DFT results

| Formula | System | Method | Result |
|---|---|---|---|
| gaseous COBr⁻ | singlet, in loosely held pieces, anion of: bromooxocarbon | ωB97X-D3(BJ) | C-O distance 1.130 Å; C-Br distance 3.306 Å; Br-C-O angle 99 degrees |
| gaseous CH3CH(CH3)NCHCHO | - | PBE0-D3(BJ) | C-O distance 1.20 Å |
| gaseous HCO⁻ | singlet, anion of: formyl radical | ωB97X-D3(BJ) | C-O distance 1.232 Å; C-H distance 1.220 Å; H-C-O angle 110 degrees |